1. SrCaAu2Zn (Imm2), +2% uniaxial strain along [001], other dimensions held: r²SCAN+SOC mean density of states in a window of roughly ±0.2 eV centred on E$_F$ 0.430 states/eV per atom, total energy per atom referenced to zero strain 2.401 meV atom⁻¹, tension-positive uniaxial stress 1.540 GPa
2. TiNbSe$_4$ (P2/m): DFT (r2SCAN) mean density of states in a window of roughly ±0.2 eV centred on E$_F$ 0.459 states/eV per atom
3. SnPb$_3$C$_2$Ge$_2$ (Pmm2), -0.8% biaxial strain in the (001) plane: DFT (r2SCAN) mean density of states in a window of roughly ±0.2 eV centred on E$_F$ 0.250 states/eV per atom, total energy per atom referenced to zero strain 0.931 meV atom⁻¹, mean in-plane stress (negative in compression) -0.797 GPa
4. Cu2CdSnSTe3 (Cm): DFT-LDA mean density of states in a window of roughly ±0.2 eV centred on E$_F$ 0.058 states/eV per atom
5. Ta3Cu2 (I4/mmm): vdW-DF2 mean density of states in a window of roughly ±0.2 eV centred on E$_F$ 0.589 states/eV per atom
6. Sc$_3$PdN (I4/mcm): LDA (VWN) mean density of states in a window of roughly ±0.2 eV centred on E$_F$ 1.099 states/eV per atom
7. HfNb$_2$Te$_6$ (P$\bar{3}$1m): DFT (r2SCAN) mean density of states in a window of roughly ±0.2 eV centred on E$_F$ 0.598 states/eV per atom
8. K$_2$AlF$_6$ (P$\bar{3}$m1): DFT (r2SCAN) mean density of states in a window of roughly ±0.2 eV centred on E$_F$ 1.419 states/eV per atom, VRH shear modulus G 15.85 GPa, isotropic Young's modulus in the Voigt–Reuss–Hill (VRH) scheme 41.59 GPa, elastic constant C$_{11}$ 64.07 GPa, elastic constant C$_{12}$ 28.42 GPa, elastic constant C$_{13}$ 25.42 GPa
9. AgScO$_2$ (R$\bar{3}$m): DFT (r2SCAN) mean density of states in a window of roughly ±0.2 eV centred on E$_F$ 0.848 states/eV per atom, average v$_F$ 1.941 10⁵ m/s
10. 1T-TiS2 (P-3m1), -2% uniaxial strain along [11-20]: AM05 mean density of states in a window of roughly ±0.2 eV centred on E$_F$ 0.178 states/eV per atom, average v$_F$ 3.007 10⁵ m/s
11. ScAuSn (P63mc): DFT-LDA mean density of states in a window of roughly ±0.2 eV centred on E$_F$ 0.258 states/eV per atom
12. AlSc$_2$Zr (P4/mmm): r²SCAN+SOC mean density of states in a window of roughly ±0.2 eV centred on E$_F$ 0.815 states/eV per atom, average v$_F$ 3.095 10⁵ m/s
13. YCuGa5 (P4/mmm): hybrid DFT (HSE06) mean density of states in a window of roughly ±0.2 eV centred on E$_F$ 0.317 states/eV per atom
14. CaHg2 (Imma): DFT (r2SCAN) (remark: doubtful) mean density of states in a window of roughly ±0.2 eV centred on E$_F$ 0.443 states/eV per atom
15. ScAl$_2$Si$_2$ (P$\bar{3}$m1): DFT-LDA mean density of states in a window of roughly ±0.2 eV centred on E$_F$ 0.370 states/eV per atom
16. NbNiCd (F$\bar{4}$3m): DFT (r2SCAN) mean density of states in a window of roughly ±0.2 eV centred on E$_F$ 1.514 states/eV per atom, average v$_F$ 2.216 10⁵ m/s, direction-averaged Drude plasma frequency 4.186 eV, ρ × λ (directional average) 8.862 10⁻¹⁶ Ω m²
17. TiMo2Sn (Ama2): DFT (r2SCAN) mean density of states in a window of roughly ±0.2 eV centred on E$_F$ 0.505 states/eV per atom
18. YNiAuZn (R3m): DFT (PBEsol) mean density of states in a window of roughly ±0.2 eV centred on E$_F$ 0.555 states/eV per atom, average v$_F$ 5.319 10⁵ m/s, VRH shear modulus G 35.48 GPa, isotropic Young's modulus in the Voigt–Reuss–Hill (VRH) scheme 95.16 GPa, elastic constant C$_{11}$ 169.5 GPa, elastic constant C$_{12}$ 90.61 GPa
19. ZrCu$_2$Ga (Fm$\bar{3}$m), -2.25% uniaxial strain along [111], other dimensions held: hybrid DFT (HSE06) mean density of states in a window of roughly ±0.2 eV centred on E$_F$ 0.237 states/eV per atom, average v$_F$ 9.249 10⁵ m/s, total energy per atom referenced to zero strain 5.646 meV atom⁻¹, tension-positive uniaxial stress -5.682 GPa
20. Mg2ZnNi (P4/mmm): DFT (PBEsol) mean density of states in a window of roughly ±0.2 eV centred on E$_F$ 0.392 states/eV per atom, VRH shear modulus G 35.40 GPa, isotropic Young's modulus in the Voigt–Reuss–Hill (VRH) scheme 92.07 GPa, elastic constant C$_{11}$ 145.1 GPa, elastic constant C$_{12}$ 13.90 GPa, elastic constant C$_{13}$ 71.66 GPa
21. ScNbIn (I4mm): r²SCAN+SOC mean density of states in a window of roughly ±0.2 eV centred on E$_F$ 0.726 states/eV per atom, average v$_F$ 2.823 10⁵ m/s
22. Zr2TaRh (P4/mmm), on the lattice of Ti2TaRh: rev-vdW-DF2 mean density of states in a window of roughly ±0.2 eV centred on E$_F$ 0.783 states/eV per atom, average v$_F$ 4.587 10⁵ m/s
23. Sc$_2$IrCu (Fm$\bar{3}$m): DFT-LDA mean density of states in a window of roughly ±0.2 eV centred on E$_F$ 0.582 states/eV per atom, average v$_F$ 4.799 10⁵ m/s
24. Mg$_6$Al$_2$N (Fm$\bar{3}$m), on the lattice of Mg6Ga2N: hybrid DFT (HSE06) mean density of states in a window of roughly ±0.2 eV centred on E$_F$ 0.378 states/eV per atom